Calculated properties

Rh [Fm-3m], open step along [11-2] on the (111) surface, vicinal model: unreconstructed (243), single-height steps, terrace width = 8.0 Å | r2SCAN+rVV10 on rescaled PBEsol geometries (remark: run without spin, though a magnetic state lies lower; such dipoles came out smaller than the few measured ones) | step dipole per period along the edge (positive values lower the work function) 0.382 D
TiN [Fm-3m], B step (close-packed, with a triangular microfacet) on the N-ended (111) surface, one-layer step without reconstruction, taken from a (331) vicinal with 6.0 Å terraces, most stable PBEsol edge at the centre of the chemical potential window, lowest coordination at N (CN 3), 0.67 fewer N per period along the step than bulk and terraces account for | LDA on rescaled PBEsol geometries (remark: such dipoles came out smaller than the few measured ones) | step dipole per period along the edge (positive values lower the work function) 1.406 D